Formula  Symmetry  System  Functional  Remark  Mean density of states in a window of roughly ±0.2 eV centred on EF [states/eV per atom]
Pt₂B  Fddd, #70  (010)-oriented surface, 4.3 Å film  r2SCAN+SOC  doubtful  0.641